First-principles data

According to HSE06@PBE, Cd<sub>2</sub>SeTe (space group Cm) (+1% biaxial strain in the (001) plane) has a calculated minimum direct energy gap of 1.129 eV.
According to HSE06@PBE, a sheet of Sb2S3 (+2.25% biaxial strain in its plane) has a calculated minimum direct energy gap of 1.842 eV.